DFT results

r2SCAN predicts that melt-quenched amorphous Cu58.6Zr41.4 (remark: a learned potential made the glass) has a harmonic lattice specific heat CV at 500 K of 0.327 J/(g K) and a harmonic lattice specific heat CV at 600 K of 0.329 J/(g K).

r2SCAN+rVV10 predicts that amorphous Ti70Si15Ge9La6 oxide (remark: a learned potential made the glass) has a harmonic lattice specific heat CV at 500 K of 0.759 J/(g K) and a harmonic lattice specific heat CV at 600 K of 0.791 J/(g K).

r2SCAN+rVV10 gives amorphous Sb11Ge10Se79 (remark: a learned potential made the glass) a harmonic lattice specific heat CV at 100 K of 0.216 J/(g K), a harmonic lattice specific heat CV at 150 K of 0.253 J/(g K), a harmonic lattice specific heat CV at 200 K of 0.271 J/(g K), a harmonic lattice specific heat CV at 250 K of 0.281 J/(g K), a harmonic lattice specific heat CV at 300 K of 0.286 J/(g K) and a harmonic lattice specific heat CV at 400 K of 0.292 J/(g K).

r2SCAN+rVV10 gives glassy S62Sb38 (remark: a learned potential made the glass) a harmonic lattice specific heat CV at 100 K of 0.230 J/(g K), a harmonic lattice specific heat CV at 150 K of 0.288 J/(g K), a harmonic lattice specific heat CV at 200 K of 0.320 J/(g K), a harmonic lattice specific heat CV at 250 K of 0.338 J/(g K), a harmonic lattice specific heat CV at 300 K of 0.349 J/(g K) and a harmonic lattice specific heat CV at 400 K of 0.360 J/(g K).

r2SCAN+rVV10 predicts that glassy Hf0.88Al0.12O0.78N0.78 (remark: a learned potential made the glass) has a harmonic lattice specific heat CV at 500 K of 0.307 J/(g K) and a harmonic lattice specific heat CV at 600 K of 0.318 J/(g K).

r2SCAN+rVV10 predicts that glassy Ta2O5-HfO2-TiO2 (molar ratio 70.9:18.8:10.3) (remark: a learned potential made the glass) has a harmonic lattice specific heat CV at 500 K of 0.355 J/(g K) and a harmonic lattice specific heat CV at 600 K of 0.368 J/(g K).

r2SCAN predicts that melt-quenched amorphous Co64B26Ta10 (remark: a learned potential made the glass) has a harmonic lattice specific heat CV at 100 K of 0.181 J/(g K), a harmonic lattice specific heat CV at 150 K of 0.256 J/(g K), a harmonic lattice specific heat CV at 200 K of 0.304 J/(g K), a harmonic lattice specific heat CV at 250 K of 0.335 J/(g K), a harmonic lattice specific heat CV at 300 K of 0.356 J/(g K) and a harmonic lattice specific heat CV at 400 K of 0.382 J/(g K).

r2SCAN predicts that melt-quenched amorphous Co66Hf16Nb11Ta7 (remark: a learned potential made the glass; some cells are partly ordered) has a harmonic lattice specific heat CV at 500 K of 0.270 J/(g K) and a harmonic lattice specific heat CV at 600 K of 0.272 J/(g K).

r2SCAN+rVV10 predicts that glassy Te54Sn24Ga22 (remark: a learned potential made the glass) has a harmonic lattice specific heat CV at 500 K of 0.219 J/(g K) and a harmonic lattice specific heat CV at 600 K of 0.220 J/(g K).

r2SCAN+rVV10 gives glassy SiO2-Na2O-Al2O3 (molar ratio 70.1:19.5:10.4) (remark: a learned potential made the glass) a harmonic lattice specific heat CV at 100 K of 0.326 J/(g K), a harmonic lattice specific heat CV at 150 K of 0.485 J/(g K), a harmonic lattice specific heat CV at 200 K of 0.612 J/(g K), a harmonic lattice specific heat CV at 250 K of 0.715 J/(g K), a harmonic lattice specific heat CV at 300 K of 0.800 J/(g K) and a harmonic lattice specific heat CV at 400 K of 0.926 J/(g K).

r2SCAN+rVV10 gives glassy Si46S40Te14 (remark: a learned potential made the glass) a harmonic lattice specific heat CV at 500 K of 0.534 J/(g K) and a harmonic lattice specific heat CV at 600 K of 0.545 J/(g K).

r2SCAN+rVV10 gives glassy C65B26N9 (mass density 2.382 g cm⁻³) (remark: a learned potential made the glass) a harmonic lattice specific heat CV at 500 K of 1.35 J/(g K) and a harmonic lattice specific heat CV at 600 K of 1.51 J/(g K).

r2SCAN+rVV10 gives glassy ZnO-MgO (26 mol% MgO, balance ZnO) (remark: a learned potential made the glass) a harmonic lattice specific heat CV at 500 K of 0.643 J/(g K) and a harmonic lattice specific heat CV at 600 K of 0.661 J/(g K).

r2SCAN+rVV10 predicts that amorphous Si51C28N15H6 at 2.191 g/cm³ (remark: a learned potential made the glass) has a harmonic lattice specific heat CV at 100 K of 0.203 J/(g K), a harmonic lattice specific heat CV at 150 K of 0.376 J/(g K), a harmonic lattice specific heat CV at 200 K of 0.532 J/(g K), a harmonic lattice specific heat CV at 250 K of 0.662 J/(g K), a harmonic lattice specific heat CV at 300 K of 0.768 J/(g K) and a harmonic lattice specific heat CV at 400 K of 0.917 J/(g K).

r2SCAN+rVV10 gives glassy TiO2-Ga2O3 (molar ratio 68.4:31.6) (remark: a learned potential made the glass) a harmonic lattice specific heat CV at 100 K of 0.219 J/(g K), a harmonic lattice specific heat CV at 150 K of 0.346 J/(g K), a harmonic lattice specific heat CV at 200 K of 0.446 J/(g K), a harmonic lattice specific heat CV at 250 K of 0.523 J/(g K), a harmonic lattice specific heat CV at 300 K of 0.580 J/(g K) and a harmonic lattice specific heat CV at 400 K of 0.655 J/(g K).

r2SCAN+rVV10 gives glassy B0.45N0.45H0.1 (mass density 3.070 g cm⁻³) (remark: a learned potential made the glass; the glass is under strong stress) a harmonic lattice specific heat CV at 100 K of 0.0843 J/(g K), a harmonic lattice specific heat CV at 150 K of 0.225 J/(g K), a harmonic lattice specific heat CV at 200 K of 0.404 J/(g K), a harmonic lattice specific heat CV at 250 K of 0.597 J/(g K), a harmonic lattice specific heat CV at 300 K of 0.784 J/(g K) and a harmonic lattice specific heat CV at 400 K of 1.11 J/(g K).

r2SCAN+rVV10 gives glassy HfO2-SiO2-La2O3 (molar ratio 55.9:32.4:11.7) (remark: a learned potential made the glass) a harmonic lattice specific heat CV at 500 K of 0.400 J/(g K) and a harmonic lattice specific heat CV at 600 K of 0.416 J/(g K).

r2SCAN+rVV10 predicts that glassy Si0.35C0.11N0.33H0.21 (mass density 2.658 g cm⁻³) (remark: a learned potential made the glass) has a harmonic lattice specific heat CV at 500 K of 1.10 J/(g K) and a harmonic lattice specific heat CV at 600 K of 1.19 J/(g K).

r2SCAN+rVV10 predicts that glassy S74As26 (remark: a learned potential made the glass) has a harmonic lattice specific heat CV at 500 K of 0.553 J/(g K) and a harmonic lattice specific heat CV at 600 K of 0.560 J/(g K).

r2SCAN+rVV10 predicts that glassy Hf0.84Zr0.16O2 (remark: a learned potential made the glass) has a harmonic lattice specific heat CV at 500 K of 0.340 J/(g K) and a harmonic lattice specific heat CV at 600 K of 0.351 J/(g K).

r2SCAN+rVV10 gives glassy Al2O3-ZrO2-HfO2 (molar ratio 38.9:54.2:6.9) (remark: a learned potential made the glass) a harmonic lattice specific heat CV at 500 K of 0.670 J/(g K) and a harmonic lattice specific heat CV at 600 K of 0.699 J/(g K).

r2SCAN predicts that melt-quenched amorphous Fe70B25Co5 (remark: a learned potential made the glass) has a harmonic lattice specific heat CV at 100 K of 0.231 J/(g K), a harmonic lattice specific heat CV at 150 K of 0.334 J/(g K), a harmonic lattice specific heat CV at 200 K of 0.399 J/(g K), a harmonic lattice specific heat CV at 250 K of 0.441 J/(g K), a harmonic lattice specific heat CV at 300 K of 0.469 J/(g K) and a harmonic lattice specific heat CV at 400 K of 0.503 J/(g K).

r2SCAN+rVV10 gives glassy Al50N50 (remark: a learned potential made the glass) a harmonic lattice specific heat CV at 100 K of 0.175 J/(g K), a harmonic lattice specific heat CV at 150 K of 0.347 J/(g K), a harmonic lattice specific heat CV at 200 K of 0.510 J/(g K), a harmonic lattice specific heat CV at 250 K of 0.647 J/(g K), a harmonic lattice specific heat CV at 300 K of 0.757 J/(g K) and a harmonic lattice specific heat CV at 400 K of 0.909 J/(g K).

r2SCAN+rVV10 gives glassy PbO-Nb2O5-HfO2-Bi2O3 (molar ratio 54.5:16.4:24.2:4.8) (remark: a learned potential made the glass) a harmonic lattice specific heat CV at 500 K of 0.307 J/(g K) and a harmonic lattice specific heat CV at 600 K of 0.315 J/(g K).